When a surface Ru atom (bonded to 9 Ru, and to O and C of the adsorbate; level with the adsorbate-free surface's top heavy atom) beside reacted CoCp(CO)2 (split into C6H5CoO (on Ru) and CO (on Ru)) on adsorbate-free Ru(0001) (0.99 nm⁻² coverage) is calculated with PBEsol ΔSCF on r2SCAN+rVV10 geometries (remark: its lab check passed, but had no case like this; other products may be lower), the Ru 3d5/2 core-level binding energy relative to EF (calibrated against one experimental peak) is 279.91 eV and the ruthenium 3d5/2 core-electron binding energy shift (ΔCEBE) from the same level in the substrate is -0.08 eV.
We ran r2SCAN ΔSCF on r2SCAN+rVV10 geometries on a surface Ru atom (bonded to 6 Al and 4 Ru, and to Cl of the adsorbate; 0.1 Å above the adsorbate-free surface's top heavy atom; one of 2 alike) beside reacted SiCl2 (split into ClSi (on Al and Ru) and Cl (on Al and Ru)) on clean RuAl(110) surface (1.00 nm⁻² coverage) (remark: its lab check passed, but had no case like this; its calibration, in a metal, may not carry over; other products may be lower) and found that its Ru 3d5/2 core-level binding energy relative to EF (calibrated against one experimental peak) is 278.65 eV.